First-principles data

With transition-state theory on r²SCAN+rVV10, we obtain for the reaction O-H* + AlH3(NMe3) → O-AlH2(NMe3)* + H2 (first ligand exchange) on OH-terminated α-cristobalite SiO2(101) with 4.9 OH nm⁻² as single silanols (1.63 nm² cell) (remark: this method missed its lab check on barriers) a log10 of the number of barrier crossings per second per free site from the gas at 1 Torr and 100 °C of 3.9, a log10 of the number of barrier crossings per second per free site from the gas at 1 Torr and 200 °C of 3.1, a log10 of the number of barrier crossings per second per free site from the gas at 1 Torr and 300 °C of 2.6, a log10 of the number of barrier crossings per second per free site from the gas at 1 Torr and 400 °C of 2.3, a log10 of the rate constant (s⁻¹) for reaction from the adsorbed state at 100 °C of 6.1 and a log10 of the rate constant (s⁻¹) for reaction from the adsorbed state at 200 °C of 7.4.